At the r²SCAN level, Ba$_2$MgF$_6$ (#164) shows a lowest optical phonon at the zone centre (negative if imaginary) of 36.80 cm⁻¹, a mean electronic relative permittivity of 2.455, a long-wavelength refractive index (mean over directions) of 1.567 and a birefringence (extraordinary less ordinary index) of 0.005.
According to HSE, CsSbTeO6 (P312) has a mean electron mass of 0.49 m_e.